Within DFT-r2SCAN, Cs2PbSi [I41/a] is found to have a modulus of rigidity of 7 GPa and an elastic modulus of 17 GPa. Within r²SCAN+rVV10, In3Ta2O6 [#193] is found to have a lowest principal plasma energy of 0.41 eV, a ratio of the second-largest to the largest principal plasma energy of 1, a flat-surface solar absorptance of 40 %, a daylight transmittance at a film thickness of 10 nm of 76 %, a Q_LSP (−ε′/ε″) at 633 nm of 1.39 and a reflectance at 633 nm of 60 %. HfPo [#129] was studied in r²SCAN+D4 (remark: the magnetic order is undecided), where its magnetic moment per atom equals 0.04 μ_B/atom. HfZr2TiReOs3 [P4mm] was studied in DFT-PBEsol, where its magnetic moment per atom equals 0.00 μ_B/atom. CdAlGe3Si3AsS [#8] was studied in DFT-r2SCAN, where its density equals 4.09 g/cc, its energy relative to competing phases equals 85 meV per atom and its cohesion energy equals 3.82 eV per atom. Sr4Zn4Sn18Ge [I-43m] was studied in DFT-HSE06, where its calculated band-gap energy equals 0.13 eV. ScNb [#221] was studied in DFT-r2SCAN, where its density equals 5.40 g/cc, its energy relative to competing phases equals 278 meV per atom and its density of states at the Fermi level equals 0.95 per eV per atom. CaV2O5 [#59] (temperature: 300) was studied in Boltzmann equation in PET-OMat, on a structure that the potential relaxed and DFT didn't, where its MLIP-BTE fraction of phonon thermal conductivity arising from intermode tunneling at 300 K equals 7.75 %, its τ_4ph⁻¹/τ_tot⁻¹ for heat-carrying phonons at T = 300 K (machine-learned potential, Boltzmann equation) equals 11.0 %, its Λ_50 at 300 K (phonon BTE, MLIP) equals 6.4 nm, its κ_ph(300 K) along a from Boltzmann transport with a machine-learned force field equals 4.08 W m-1 K-1, its BTE-calculated LTC along the b axis at 300 K using a machine-learning force field (MLFF) equals 4.97 W m-1 K-1 and its c-axis lattice thermal conductivity at 300 K from the Boltzmann transport equation with a machine-learned potential equals 2.64 W m-1 K-1. The (101) face of RhBi3 [#62] was studied in r²SCAN+rVV10, where its surface energy per unit area equals 0.40 J m-2. Ga4Bi3As [I-42m] was studied in DFT-r2SCAN, where its density equals 6.91 g/cc, its cohesion energy equals 2.74 eV per atom and its density of states at the Fermi level equals 0.01 per eV per atom. Within r²SCAN+U, Fe23O25 [#2] is found to have an average volume per atom of 10.3 Å3/atom. The (210) face of BeS2 [#205] was studied in DFT-r2SCAN, where its ionization potential (IP) equals 5.98 eV. Sb3AsO6 [#4] was studied in DFT-HSE06, where its calculated smallest direct gap equals 4.80 eV, its density equals 4.32 g/cc and its energy relative to competing phases equals 24 meV per atom. Within HSE06 with spin-orbit coupling where it matters, over all directions, YIn11N12 [#36] is found to have an average electron effective mass of 0.12 m0. Within r²SCAN+rVV10, Pb4Se3S [#221] is found to have an E_f of -0.66 eV per atom. Within r²SCAN+rVV10, the (010) face of Na2PdSe2 [#36] is found to have a surface energy per unit area of 0.62 J m-2.